First-principles data

Within r2SCAN+rVV10, the reaction In(C2H5)2* + F* + C2H6(g) → In(C2H5)3* + HF(g) at a top In atom (originally bonded to 3 O and 3 F) on In2O3(111) (bixbyite, Ia-3, fluorinated surface, 3.4 F/nm²) (surface unit cell of 1.78 nm²) (remark: not checked against measurements; a state may be metastable) is found to have a ΔE of ligand uptake of 2.45 eV.